According to transition-state theory on rev-vdW-DF2//r²SCAN+rVV10, MoCl5 adsorbed on a full inhibitor layer of trimethoxy(phenyl)silane (bound by SiPh(OMe)3 + H* → SiC8H11O2* + CH4O; 2.1 per nm²) on a-SiO2 (4.1 OH/nm²) (1.45 nm² cell, gas at 10 Pa) (remark: not checked against measurements; one patch of a glass that a learned potential made; the slab has a lower form; with estimated vibrations) has a log10 of the fractional coverage of physisorbed or chemisorbed intact molecules in equilibrium with the gas at 400 °C, not counting reactions of -9.2.

According to transition-state theory on rev-vdW-DF2//r²SCAN+rVV10, MoOCl4 adsorbed on a full inhibitor layer of aniline (bound by aniline → C6H6N* + ½ H2; 2.0 per nm²) on clean W(110) surface (1.48 nm² cell, gas at 10 Pa) (remark: not checked against measurements; with estimated vibrations) has a log10 of the fractional coverage of physisorbed or chemisorbed intact molecules in equilibrium with the gas at 400 °C, not counting reactions of 0.0.

According to transition-state theory on r²SCAN+rVV10, (2,4-dimethylpentadienyl)(ethylcyclopentadienyl)ruthenium adsorbed on a full inhibitor layer of acetylacetone (enol) (bound by Hacac → C5H7O2* + ½ H2; 3.4 per nm²), less one molecule per cell, on clean TiN(100) surface (1.78 nm² cell, gas at 10 Pa) (remark: not checked against measurements; its electronic state is in doubt; with estimated vibrations) has a log10 of the fractional coverage of physisorbed or chemisorbed intact molecules in equilibrium with the gas at 250 °C, not counting reactions of -10.1.

According to transition-state theory on r²SCAN+rVV10, RuO4 adsorbed on bare Ru(0001) (1.01 nm² cell, gas at 10 Pa) (remark: a lower, reacted state exists) has a log10 of the fractional coverage of physisorbed or chemisorbed intact molecules in equilibrium with the gas at 250 °C, not counting reactions of 0.0.